| crystal | space group | case | method | remark | result |
|---|---|---|---|---|---|
| YCoSi | P4/nmm | (100) facet, slab thickness = 9.8 Å | BEEF-vdW | - | workfunction 3.57 eV |
| rhombohedral barium cerate | R-3c | (11-20) facet, slab thickness = 12.5 Å | r2SCAN | - | surface energy per unit area 0.87 J/m² |
| KAuBr3 | C2/m | (100) facet, slab thickness = 16.2 Å | PBEsol | - | ionization energy 5.36 eV |
| Hg3Zn3Se2Te4 | Cm | neutral Se antisite on the Te site (Se_Te) (next to 3 Hg and 1 Zn), 36-site supercell | r2SCAN+rVV10 | - | theoretical max. energy gap near EF 0.230 eV; theoretical gap between the highest occupied and lowest unoccupied levels 0.230 eV |
| KRbGeI4 | Cmcm | - | PBEsol+D3 | doubtful: it includes the strain energy of another functional's geometry | enthalpy of formation -1.49 eV atom⁻¹ |
| Nb3Cr | Fm-3m | - | r2SCAN | - | lattice parameter a 6.381 Å; mass density 8.454 g/cm3; average nearest-neighbor distance 2.763 Å; mean nearest-neighbour (NN) distance of niobium for a coordination number of 8 2.763 Å |
| titanium trisulfide | P2_1/m | Ir atom occupying a S lattice site (Ir_S) (site 2 of 3), 1 of 24 replaced | PET-OMat-S+D3(BJ) (machine-learned potential) | - | energy of substitution 2.40 eV |
| Ni4ZnAl3 | P4/mmm | (110) facet, slab thickness = 8.1 Å | PBEsol | - | surface energy per unit area 1.80 J/m² |
| Y6Ga2Al | P-62m | - | r2SCAN+SOC | - | N(E) within ~0.4 eV of EF 1.135 states/eV per atom |
| magnesium acetylide | P4_2/mnm | (110) facet, slab thickness = 5.5 Å | LDA | - | theoretical direct band gap 3.018 eV |
| GdScSi | I4/mmm | (100) facet, slab thickness = 4.2 Å | PBEsol+SOC | - | N(E) within ~0.2 eV of EF 1.904 states/eV per atom; maximum spin magnetic moment on a single atom 6.883 μ_B; max. abs. orbital moment on a single atom 0.117 μ_B |
| BaAs2P | C2/m | (001) facet, slab thickness = 13.5 Å | SCAN+rVV10 | doubtful: it includes the strain energy of another functional's geometry | surface energy per unit area 0.82 J/m² |
| Pt2CuGa | P4/mmm | neutral Cu antisite on the Pt site (Cu_Pt), 32-site supercell | r2SCAN | - | N(E) within ~0.4 eV of EF 0.206 states/eV per atom |
| Cs2OsCl5Br | I4mm | S substituting for Br, 1 in 4 | r2SCAN-L | doubtful: it includes the strain energy of another functional's geometry | energy of substitution 0.85 eV |
| Mg3PdCu | Cmcm | (100) facet, slab thickness = 4.5 Å | r2SCAN | - | surface energy per unit area 1.02 J/m² |
| Ag2CdSiTe4 | I-42m | (100) facet, slab thickness = 9.4 Å | PBEsol | - | theoretical band-gap energy 0.51 eV |